With DFT-HSE06, we obtain for Pt_i in diamond cubic Si (charge +1, spin 1/2, about C2h symmetry, nucleus: Si with 4 Si at 2.32 to 2.60 Å and 1 Pt at 2.41 Å, 2.6 Å from the atom with the most spin, mean of 4 alike) (remark: probably depends on the cell's size; the isotropic part lacks core polarization) an isotropic ²⁹Si hyperfine coupling a of 4.82 MHz and an axial ²⁹Si hyperfine coupling b (A∥ = a + 2b) of -3.48 MHz.